Calculated properties

When a near-interface Ga dangling bond with three N back-bonds at SiO₂ on both polar faces of GaN (0.7 Å into the GaN from interface 1, the Ga face, (0001), of GaN against SiO2, total charge 0, reaction: Ga• + HCl → Ga-Cl + H) is calculated with LC-ωPBE (remark: one path at one site in one model; the released atom ends up bonded, not free; an end point may not be fully relaxed; not checked against measurements), the energy of the final state with respect to the neutral dangling bond plus free HCl is 1.21 eV. When water-induced Hf–O bond scission in aqueous Hf(OH)₃-OHf(OH)₃ (a molecular model of HfO₂) (hydrolytic cleavage in neat water with 2 additional explicit waters) is calculated with ωB97M-V/SMD//B3LYP-D4 (remark: this method missed its lab check; includes the metal's uptake of water; the metal may hold too few waters; forms with a further bridge, which can be much lower, were left out), the ΔG(separated reactants → reactant complex) at 25 °C is -83.2 kJ/mol, the free energy barrier to Hf–O bond breaking measured from the isolated reactants at 25 °C is -29.9 kJ/mol and the relative Gibbs energy of the post-reaction complex (25 °C, separated reactants as zero) is -30.6 kJ/mol. When the reaction Hf(CH3CN)* + 4 F* → Hf vacancy + HfF4(CH3CN)(g) at a top Hf atom (originally bonded to 6 F; already out on the surface, 6.3 Å from its lattice site) on F-terminated m-HfO₂(-111) (18.3 F nm⁻²) (1.31 nm² cell of a rebuilt version of the surface) is calculated with rev-vdW-DF2//r2SCAN+rVV10 (remark: not checked against measurements; the surface has many rebuilt forms, and lower ones may exist; the surface is metastable, as it has a lower form), the desorption energy of the volatile etch product is 2.24 eV. When Al(CH₃)₂ adsorbed on the CH₂CHCH₂-precovered (3.2 nm⁻²), Al/Ni-terminated NiAl(110) surface (slab cell with a surface area of 0.94 nm²) is calculated with rev-vdW-DF2, the net Bader charge of the adsorbate is 0.38 e, the adsorption-induced work function shift Δφ is 0.24 eV and the upper end of the adsorbate's harmonic vibrational spectrum is 3032 cm⁻¹. When the reaction B-N + HBr → B-Br + H-N of one molecule with one B-N bond in amorphous sp²-BN (scission of a representative 1.46 Å bond, with 3 N around the attacked boron and 3 B around the leaving nitrogen, whose other bonds lie 121° and 129° from it) is calculated with r2SCAN on r2SCAN+rVV10 geometries (remark: the same calculation in r2SCAN+rVV10 missed its lab check on reaction energies; the glass is a bond-switching model; the molecule splits at another bond first; the attacked bond doesn't fully break), the reaction energy ΔE referenced to the isolated molecule and the bare glass, negative if favorable is 0.66 eV. When the etch step (*Ge)2(*GeH)Ge(OH) + HBr(g) → (*Ge)2(*GeH)GeBr + H2O(g) (HBr replacing OH) on Ge(100)-(2×1), with one OH and one H on each dimer, and every OH on the same side of the row (at the Ge that starts bonded to O at 1.80, Ge at 2.44, Ge at 2.45 and Ge at 2.52 Å, whose 1.80 Å bond breaks, 1.28 nm² cell) is calculated with rev-vdW-DF2//r2SCAN+rVV10 (remark: r2SCAN+rVV10 missed its lab check on barriers; a higher saddle may lie on the way; the saddle covers only a later part of the step), the transition state energy ETS referenced to the free reactants is -0.87 eV and the ΔE_overall (maximum of later-state minus earlier-state energy, incl. desorption) is 0.57 eV. We ran DFT-PBEsol on Ca-Ti co-doped h-BN-like AlN (8.33% Ca, 8.33% Ti of cation sites), constrained to be planar (in-plane lattice fixed to that of wurtzite (0001) at -3% biaxial strain, one Al₄₀Ca₄Ti₄N₄₈ special quasirandom structure) (remark: not checked against measurements) and found that its energy relative to the wz film is 566.6 meV per formula unit. We ran r2SCAN on r2SCAN+rVV10 geometries on intact adsorbed TiF4 on (0001) surface of α-quartz (SiO₂) with 9.7 geminal silanol groups per nm² (surface coverage 0.70 nm⁻²) and found that its adsorbate-induced VL shift vs. the surface before adsorption is 0.59 eV. We ran r2SCAN+rVV10 on the band of the N-H stretch of hydrogen-bonded NH2 bonded to Hf and Si (the higher in wavenumber of 2 such; one mode per cell) at the reacting site before the step N-H* + N-Hf(NH2)3* → (N)2Hf(NH2)2* + NH3 (earlier: HfCl4 binds at N-H and loses Cl as HCl, then NH3 replaces the grafted group's Cl with NH2, releasing HCl (three times)) on β-Si₃N₄(0001) with 6.0 NH₂/nm² and 6.0 NH/nm² (1.5 nm² per periodic cell) (remark: not checked against measurements) and found that its infrared intensity I⊥ (per cell, field perpendicular to the surface plane) is 14 km/mol. We ran HSE06 on r2SCAN geometries on an O atom (bonded to 3 Ga; 3.57 Å from the defect) at an O vacancy holding one H (charge -1; as H on metal; the missing O was bonded to 3 Ga; nearest metals Ga at 2.0 Å, Ga at 2.0 Å, Ga at 2.6 Å, Ga at 2.7 Å and Ga at 3.0 Å) in a-Ga₂O₃ (remark: such values missed their lab check; a learned potential made the glass; metals trap two of the electrons) and found that its ¹⁷O C_Q is 5.45 MHz. When a single Na adatom on bare β-Mo2N(001) is calculated with rev-vdW-DF2, the nearest-neighbor Mo distance at the lowest-energy site is 3.32 angstrom, the vertical distance above the outermost atom of the clean surface, at the minimum-energy site is 2.27 angstrom, the net Bader charge at the lowest-energy adsorption site is 0.66 e and the adatom local spin magnetic moment, magnitude, by Hirshfeld analysis at the energetically most favourable site is 0.00 μ_B. We ran DFT-r2SCAN on Ag at the coherent interface of Ir(111) with Ru(0001) (one solute atom per 0.77 nm², matched at 1:1 surface cells, rotated by 0°, Ru strained by 0.5% and 0.5%) (remark: not checked against measurements; an idealized interface, with no sites tried inside the Ru; the conductor would break within itself first) and found that its surface segregation energy, substitutional solute in bulk Ir to the Ir fracture surface, negative if bound is -1.44 eV. We ran harmonic transition-state theory on RPBE//rev-vdW-DF2 on AlI₃* dissociation into AlI₂* and I* on Al-terminated Al₃Ti(110) with 15.0 preadsorbed F atoms per nm² (slab cell with a surface area of 1.4 nm²) (remark: the layer has a lower arrangement that the search missed; the surface itself rearranges; the layer rearranges into a higher form than its reference, and a lower one may exist; may include a further rebuilding of the surface; any barrier to entering the layer is left out; only an estimate, as no saddle converged; may be too fast, as any rise to the separated fragments isn't counted) and found that its log10 of the unblocked reaction probability per gas-surface encounter at 300 °C (no blocking by the layer) is -17.5. When the gas-phase protolysis AlH(CH3)2 + CH3C(O)OH → Al(CH3C(O)O)(CH3)2 + H2 is calculated with transition-state theory with Eckart tunneling on PBE0-D3(BJ)//ωB97X-D3(BJ) (remark: the same calculation in ωB97M-V missed its lab check on rates; in ωB97M-V at 300 °C it's limited by collisions, so only an upper bound; overstated, as the saddle lies below the reactants), the log10 of the high-pressure-limit rate constant (cm³ molecule⁻¹ s⁻¹) at 100 °C is -9.4, the log10 of the high-pressure-limit rate constant (cm³ molecule⁻¹ s⁻¹) at 200 °C is -9.3, the log10 of the high-pressure-limit rate constant (cm³ molecule⁻¹ s⁻¹) at 300 °C is -9.3 and the log10 of the high-pressure-limit rate constant (cm³ molecule⁻¹ s⁻¹) at 400 °C is -9.3. When a nitrogen interstitial defect (Nᵢ) in monoclinic zirconium dioxide (total magnetic moment 1 μB for q = +2 and 0 μB for q = +1) is calculated with DD-r2SCAN (remark: such values missed their lab check), the vertical emission energy for radiative electron capture at charge state +2 is 1.39 eV and the vertical optical ionization energy, electron to the conduction band, initial charge state +1 is 5.32 eV. We ran HSE06-D3(BJ)//r2SCAN+rVV10 on the reaction Mg(OiPr)2* → Mg vacancy + Mg(OiPr)2(g) at a top Mg atom (originally bonded to 5 F) on MgF₂ (110) (1.58 nm² slab cell) (remark: not checked against measurements; a state may be metastable) and found that its desorption energy of the volatile etch product is 5.80 eV. We ran HSE06 on r2SCAN geometries on an O atom (neighbours Zn at 1.95 Å (which has 4 O), In at 2.06 Å (5 O), In at 2.13 Å (4 O); 2.65 Å from the defect) at an O vacancy holding two H (charge 0; as two H on metals; the missing O was bonded to 2 In and 2 Zn; nearest metals Zn at 1.9 Å, In at 2.4 Å, Zn at 2.6 Å, In at 2.8 Å and Zn at 3.0 Å) in amorphous indium zinc oxide with an atomic In:Zn ratio of 1:2 (remark: such values missed their lab check; a learned potential made the glass; the sign means little, as η is near 1) and found that its ¹⁷O C_Q is 3.76 MHz and its quadrupolar asymmetry parameter ηQ is 0.93. We ran r2SCAN on HSE06 geometries on the scandium–tantalum complex (Sc(Hf)–Ta(Hf)) in o-hafnia (space group #29) (charge +1, spin 1/2, about C1 symmetry, nucleus: O with 2 Hf at 2.02 to 2.12 Å and 1 Sc at 2.14 Å, 2.67 Å from the atom with the most spin) (remark: the electron may be partly the host's own; the sign means little, as η is near 1) and found that its ¹⁷O CQ is -0.91 MHz. When the selenium–selenium complex (Se(Si)–Se(Si)) in Si (silicon) (charge +1, spin 1/2, about D3d symmetry, nucleus: Si with 4 Si at 2.35 to 2.37 Å, 3.74 Å from the atom with the most spin, mean of 12 alike) is calculated with PBEsol on HSE06 geometries (remark: probably depends on the cell's size; sensitive to the k-mesh; the isotropic part lacks core polarization), the Si-29 contact hyperfine constant is -10.8 MHz and the ²⁹Si anisotropic HFCC A_aniso (A∥ = A_iso + 2A_aniso) is -0.44 MHz. When Cu substituting for Sc at the (111) coherent twin boundary in Al₃Sc (scandium trialuminide) (space group #221) (twin and matrix are mirror images) is calculated with r2SCAN (VASP), the ΔV_rel at a site remote from the fault plane is -5.5 Å^3. When a neutral Y atom on Al's site in H-covered AlN(0001) (top layer 75% H-covered, surface cell of 1.00 nm²) is calculated with HSE06-D3(BJ)//r2SCAN+rVV10 (remark: includes a rearrangement of the surface; its k-points omit Γ, so the gap may be too wide), the calculated gap of the thin slab with its surface states (with Y in the third atomic layer) is 4.61 eV, the highest occupied level of the slab (with Y in the third atomic layer, relative to vacuum) is -8.41 eV, the lowest unoccupied level of the slab (with Y in the third atomic layer, relative to vacuum) is -3.80 eV, the calculated gap of the thin slab with its surface states (with Y in the fifth atomic layer) is 4.61 eV, the highest occupied level of the slab (with Y in the fifth atomic layer, relative to vacuum) is -8.58 eV and the lowest unoccupied level of the slab (with Y in the fifth atomic layer, relative to vacuum) is -3.98 eV. When MgZnO₂ (Pmc21) with Si replacing 12.5% of the Zn atoms, i.e. 2.6×10²¹ Si atoms per cm³ (chemically ordered alloy, supercell of neutral dopants, lattice constants from undoped r2SCAN, m dopant site, SOC not included) is calculated with DFT-r2SCAN (remark: not checked against measurements; the host is distorted throughout the cell), the calculated second in-gap impurity band from the bottom, centroid E − E_VBM is 2.37 eV, the calculated second-lowest in-gap impurity band bottom above the VBM is 1.75 eV, the calculated top of the second-lowest impurity band in the gap above the valence band edge is 2.56 eV, the band filling of the second-lowest impurity band inside the gap is 100 %, the share on Si of the second-lowest impurity band in the gap is 2 % and the Si-neighbor share of the second-lowest in-gap impurity band is 3 %. We ran HISS on V_O with 2 added H near the a-Hf₀.₅Zr₀.₅O₂/a-SiO₂ interface (d_int = 1.2 Å (in a-Hf₀.₅Zr₀.₅O₂, from interface #1)) (remark: one site in one model; the passivant doesn't stay bonded at the defect; a nearby site is lower; a lower state of another sort isn't counted; its depth differs with its charge; the same calculation in HSE06 missed its lab check) and found that its (+4/+2) charge transition level above the VBM of amorphous Hf₀.₅Zr₀.₅O₂ is 3.08 eV. When a single Ti adatom at a triangular-microfacet step edge (B step) on the (0001) face of Os is calculated with transition-state theory on PBEsol with r2SCAN+rVV10's prefactor (remark: the same calculation in r2SCAN+rVV10 missed its lab check on barriers), the terrace diffusion hop rate per path at 25 °C is 240000 s⁻¹, the terrace diffusion hop rate per path at 100 °C is 6.6e+06 s⁻¹, the terrace diffusion hop rate per path at 250 °C is 2.9e+08 s⁻¹ and the terrace diffusion hop rate per path at 400 °C is 2.4e+09 s⁻¹. When amorphous silicon oxycarbide with 9% C and without H, containing one interstitial Ir atom (lowest-energy site per supercell, averaged over supercells) is calculated with DD-PBE0 on r2SCAN geometries (remark: not checked against measurements; the glass is a bond-switching model), the charge-state transition level (3+/2+) referenced to the VBM is 1.52 eV, the charge-state transition level (2+/1+) referenced to the VBM is 2.03 eV, the charge-state transition level (1+/0) referenced to the VBM is 4.13 eV and the charge-state transition level (0/1-) referenced to the VBM is 4.50 eV. We ran LAK on r2SCAN geometries on a Ga atom (bonded to 5 O; 3.07 Å from the defect) at an O vacancy holding one H (charge -1; as H on metal; the missing O was bonded to 1 In and 2 Ga; nearest metals Ga at 1.7 Å, In at 1.9 Å, Ga at 2.1 Å, Ga at 3.1 Å and Ga at 3.6 Å) in amorphous In-Ga oxide (In:Ga = 1:5) (remark: such values missed their lab check; a learned potential made the glass; metals trap two of the electrons, and in HSE06 such forms are almost never as stable as charge +1) and found that its ⁷¹Ga NMR quadrupolar coupling parameter C_Q is -18.3 MHz. When Mg+Ge co-substituted AlN in the zinc blende structure (cation site fractions: Mg 16.7%, Ge 16.7%) (fully relaxed, single Al₃₂Mg₈Ge₈N₄₈ SQS) is calculated with HSE06 on r2SCAN+rVV10 geometries (remark: this method missed its lab check), the calculated band gap Eg (counting any defect levels) is 3.88 eV. We ran HSE06 ΔSCF on r2SCAN+rVV10 geometries on a surface O atom (bonded to H and Cu, and to Si of the adsorbate; donating an H bond to O; 1.1 Å above the adsorbate-free surface's top heavy atom) beside reacted SiHMe3 (split into C3H9Si (on O) and OH (with O from the slab, with no bond to the surface)) on bare Cu2O(111) (coverage 0.81 per nm²) (remark: its lab check passed, but had no case like this; another termination may be more stable; the surface is metastable, as it has a lower form; includes a rearrangement of the slab; other products may be lower) and found that its O 1s core ionization energy (relative to the vacuum level of the surface with no adsorbate, calibrated using one experimental peak) is 537.91 eV and its O 1s relative binding energy (substrate line set to zero) is 2.24 eV. When the reaction HCOOH* → HCO* + OH* on Ir(111) precovered with 1.9 acac per nm² (1.61 nm² cell, acac: acetylacetonate) is calculated with optB88-vdW//rev-vdW-DF2 (remark: the same calculation in rev-vdW-DF2 missed its lab check on clean surfaces' barriers; any barrier to entering the layer is left out), the transition-state level on the energy profile, with the gas-phase reactant as zero is -0.53 eV. When SiH3SiH2SiH2 adsorbed on Si-terminated C54-TiSi2(111) precovered with 1.7 C6H6 per nm² (1.82 nm² cell) is calculated with optB88-vdW//rev-vdW-DF2 (remark: the same calculation in rev-vdW-DF2 missed its lab check on clean surfaces; an adsorbed state may be short-lived), the formation energy with SiH₄(g) and H₂(g) as reference states is -0.85 eV. When the indium–indium complex (In(Sn)–In(Sn)) in tetragonal rutile stannic oxide (charge 0, spin 1, about Cs symmetry, nucleus: Sn with 6 O at 2.01 to 2.16 Å, 5.13 Å from the atom with the most spin) is calculated with PBEsol on HSE06 geometries (remark: not a gapped ground state in this method; the isotropic part lacks core polarization), the a_iso(¹¹⁹Sn) is 78.6 MHz and the anisotropic ¹¹⁹Sn hyperfine coupling constant b (A∥ = a + 2b) is 2.03 MHz. When an In atom (bonded to 5 O; to 6 O without the defect; 2.40 Å from the defect) at an O vacancy (charge +2; the missing O was bonded to 3 In; nearest metals In at 2.1 Å, In at 2.3 Å, In at 2.4 Å, In at 3.0 Å and In at 3.2 Å) in amorphous In-Ga-Zn oxide (In:Ga:Zn = 5:1:6) is calculated with HSE06 on r2SCAN geometries (remark: such values missed their lab check, which had only other elements; a learned potential made the glass), the ¹¹⁵In C_Q is 211 MHz.